DFT results

With r²SCAN+D4, we obtain for PCl4 (space group P21) a theoretical band gap of 2.50 eV.